DFT results

## Ti2WSi2, (101) film, about 11 Å thick (on the ordered crystal's own axes), with Nb for the outermost Ti
DFT-HSE06 results
E_vac − EF: 3.95 eV

## SrCu (space group R-3m), (11-20) surface, 8.5 Å film
DFT-r2SCAN results
E_vac − EF: 2.79 eV